Calculated properties

## Ga2Al3Zn3 [R-3m, #166]
HSE06 results
remark: doubtful: it relaxed to a cell whose proportions differ from the given one's by over 8%
cell volume per atom: 16.2 Å^3/atom

## Pt3S3Te2Se [Cm, #8]
rVV10 results
cell volume per atom: 22.6 Å^3/atom